Computed values

Formula, System, Functional, Remark, Result
the fifth transition state in the aqueous cleavage of the Si-N bond of Si(NH2)2F-NHSiH3 (a cluster model of silicon nitride) by HF with HCl, "3 further explicit waters, etchant at 1 mol/L, its parts already together, associative path; at this point: Si-N breaks", B3LYP-D4/C-PCM, -, Si-N distance (bond to the leaving group) 3.059 Å; magnitude of the imaginary frequency 62 cm-1
second transition state in the aqueous cleavage of the Si-N bond of Si(NH2)3-N(SiH3)2 (a cluster model of silicon nitride) by water (helped by H2PO4⁻), "3 further explicit waters, etchant at 1 mol/L, associative path; at this point: H transfer", B3LYP-D4/C-PCM, -, Si-N distance (bond to the leaving group) 1.771 Å; magnitude of the imaginary frequency 579 cm-1
second intermediate in the aqueous cleavage of the Si-N bond of Si(NH2)2F-NHSiH3 (a cluster model of silicon nitride) by water (helped by H2PO4⁻), "3 further explicit waters, etchant at 1 mol/L, associative path; at this point: adduct", B3LYP-D4/C-PCM, -, Si-N distance (bond to the leaving group) 1.717 Å; Si-O distance (new bond) 1.850 Å; angle between the new bond and the bond to the leaving group 91 degrees
the first intermediate in the aqueous cleavage of the Si-N bond of Si(NH2)2F-NHSiH3 (a cluster model of silicon nitride) by water, "6 further explicit waters, in pure water, associative path; at this point: adduct", B3LYP-D4/C-PCM, -, Si-N distance (bond to the leaving group) 1.735 Å; Si-O distance (new bond) 1.958 Å; angle between the new bond and the bond to the leaving group 88 degrees
the third transition state in the aqueous cleavage of the Si-N bond of Si(NHSiH3)F2-NHSiH3 (a cluster model of silicon nitride) by OH⁻, "3 further explicit waters, etchant at 1 mol/L, associative path; at this point: Si-N breaks and H transfer", B3LYP-D4/C-PCM, -, Si-N distance (bond to the leaving group) 2.104 Å; magnitude of the imaginary frequency 722 cm-1
second transition state for Si-N bond cleavage in the silicon nitride cluster model Si(OH)3-NH2 by HCl in water, "3 further explicit waters, etchant at 1 mol/L, its parts already together, associative path; at this point: Si-N breaks", B3LYP-D4/C-PCM, -, Si-N distance (bond to the leaving group) 2.608 Å; magnitude of the imaginary frequency 131 cm-1
fourth transition state in the aqueous cleavage of the Si-N bond of Si(OSiH3)2(NH2)-NHSiH3 (a cluster model of silicon oxynitride) by water (helped by H3PO4), "3 further explicit waters, etchant at 1 mol/L, associative path; at this point: 2 H transfers", B3LYP-D4/C-PCM, -, Si-N distance (bond to the leaving group) 1.969 Å; magnitude of the imaginary frequency 153 cm-1
first transition state in the aqueous cleavage of the Si-N bond of SiH2(NH2)-NHSiH3 (a cluster model of hydrogen-rich nitride or polysilazane) by HF, "3 further explicit waters, etchant at 1 mol/L, associative path; at this point: Si-F forms", B3LYP-D4/C-PCM, -, Si-N distance (bond to the leaving group) 1.699 Å; magnitude of the imaginary frequency 85 cm-1; Si-F distance (forming bond) 2.728 Å; angle between the forming bond and the bond to the leaving group 76 degrees
first intermediate on the aqueous Si–N cleavage pathway for H3PO4-assisted water attack on the silicon nitride cluster Si(NHSiH3)(OH)2-NHSiH3, "3 further explicit waters, etchant at 1 mol/L, associative path; at this point: adduct", B3LYP-D4/C-PCM, -, Si-N distance (bond to the leaving group) 1.983 Å
product complex of the gas-phase reaction Si(CH3)3(N(CH3)2) + Si(OCH3)(OSiH3)3 → Si(CH3)3(OCH3) + Si(OSiH3)3(N(CH3)2), singlet; second reactant: a molecular model of a methoxy group; surface modeled: silica, ωB97X-D3(BJ), -, Si-N distance (bond that the reaction forms) 1.70 Å; Si-N Mayer bond order (bond that the reaction forms) 1.18
the first intermediate in the aqueous cleavage of the Si-N bond of Si(NHSiH3)F2-NHSiH3 (a cluster model of silicon nitride) by water, "3 further explicit waters, in pure water, associative path; at this point: adduct", B3LYP-D4/C-PCM, -, Si-N distance (bond to the leaving group) 1.739 Å; Si-O distance (new bond) 1.904 Å; angle between the new bond and the bond to the leaving group 91 degrees
fifth intermediate in the aqueous cleavage of the Si-N bond of Si(NH2)3-NHSi(OH)3 (a cluster model of silicon nitride) by water (helped by H3PO4), "3 further explicit waters, etchant at 1 mol/L, associative path; at this point: adduct", B3LYP-D4/C-PCM, -, Si-N distance (bond to the leaving group) 1.792 Å
third intermediate in the aqueous cleavage of the Si-N bond of SiF3-NHSiH3 (a cluster model of silicon nitride) by water (helped by H3PO4), "3 further explicit waters, etchant at 1 mol/L, associative path; at this point: adduct", B3LYP-D4/C-PCM, -, Si-N distance (bond to the leaving group) 1.945 Å
fifth intermediate in the aqueous cleavage of the Si-N bond of Si(NH2)3-NHSi(CH3)3 (a cluster model of SiCN) by water (helped by H3PO4), "3 further explicit waters, etchant at 1 mol/L, associative path; at this point: adduct", B3LYP-D4/C-PCM, -, Si-N distance (bond to the leaving group) 1.776 Å
gaseous Si(NMe2)(OH)⁺, "doublet, cation of: (dimethylamido)(hydroxo)silicon", ωB97X-D3(BJ), -, Si-N distance 1.639 Å; Si-O distance 1.592 Å; N-Si-O angle 118 degrees
sixth intermediate in the aqueous cleavage of the Si-N bond of Si(NHSiH3)F2-NHSiH3 (a cluster model of silicon nitride) by water (helped by H3PO4), "3 further explicit waters, etchant at 1 mol/L, associative path; at this point: adduct", B3LYP-D4/C-PCM, -, Si-N distance (bond to the leaving group) 1.939 Å; Si-O distance (new bond) 1.623 Å; angle between the new bond and the bond to the leaving group 90 degrees
gaseous Si(NHSiMe3)⁻, "triplet, anion of: (trimethylsilylamido)silicon", ωB97X-D3(BJ), a ground state's spin is unsure, Si-N distance (center to ligand) 1.829 Å
intermediate 1 for Si-N scission in Si(OH)3-NHSiH3 (Si3N4 cluster model) by aqueous NH2O⁻, "3 further explicit waters, etchant at 1 mol/L, associative path; at this point: adduct", B3LYP-D4/C-PCM, -, Si-N distance (bond to the leaving group) 1.737 Å
gas-phase formation of SiHI2NHNH2 and H2 from SiH2I2 and N2H4 by protonolysis, -, ωB97X-D3(BJ), -, Si-N distance (new bond in the first product) 1.69 Å; Si-N Mayer bond order (new bond in the first product) 1.35; Hirshfeld charge on the Si in the first product 0.29 e; H-H distance (new bond in the second product) 0.76 Å; H-H Mayer bond order (new bond in the second product) 1.00
transition state of the gas-phase reaction Si(CH3)3(N(CH3)2) + SiH3NHSiH3 → Si(CH3)3(N(SiH3)2) + HN(CH3)2, singlet path; second reactant: a molecular model of an imide bridge; surface modeled: silicon nitride, ωB97X-D3(BJ), -, Si-N distance (breaking bond) 1.94 Å; Si-N Mayer bond order (breaking bond) 0.71; H-N distance (breaking bond) 1.84 Å; H-N Mayer bond order (breaking bond) 0.09; Si-N distance (forming bond) 2.33 Å; Si-N Mayer bond order (forming bond) 0.41
silicon nitride cluster model Si(NH2)3-NHSiH3 at the first transition state of its NH3-facilitated Si–N hydrolysis in water, "3 further explicit waters, etchant at 1 mol/L, associative path; at this point: Si-O forms and H transfer", B3LYP-D4/C-PCM, -, Si-N distance (bond to the leaving group) 1.757 Å; magnitude of the imaginary frequency 767 cm-1; Si-O distance (forming bond) 2.000 Å; angle between the forming bond and the bond to the leaving group 87 degrees
second activated complex formed when an aqueous OH⁻ ion cleaves the silicon–nitrogen bond of the SiCN model compound Si(NH2)3-N(CH3)2, "3 further explicit waters, etchant at 1 mol/L, associative path; at this point: H transfer", B3LYP-D4/C-PCM, -, Si-N distance (bond to the leaving group) 1.967 Å; magnitude of the imaginary frequency 992 cm-1
sixth transition state in the aqueous cleavage of the Si-N bond of Si(NH2)2F-NHSiH3 (a cluster model of silicon nitride) by H3PO4, "1 further explicit water, etchant at 1 mol/L, associative path; at this point: Si-N breaks", B3LYP-D4/C-PCM, -, Si-N distance (bond to the leaving group) 3.070 Å; magnitude of the imaginary frequency 61 cm-1
the gas-phase silylation SiH3N(CH3)2 + SiHCl3 → SiH3SiCl3 + HN(CH3)2, -, ωB97X-D3(BJ), -, Si-N distance (reacting bond in the first reactant) 1.72 Å; Si-N Mayer bond order (reacting bond in the first reactant) 1.11; Hirshfeld charge on the Si in the first reactant 0.34 e; H-Si distance (reacting bond in the second reactant) 1.47 Å; H-Si Mayer bond order (reacting bond in the second reactant) 0.94